According to r2SCAN meta-GGA, a neutral Se vacancy (site 4 of 4) in NaTi5Se8 [C2/m] (28-atom cell) has a density of states N(E) averaged over approximately EF ± 0.4 eV of 0.703 states/eV per atom.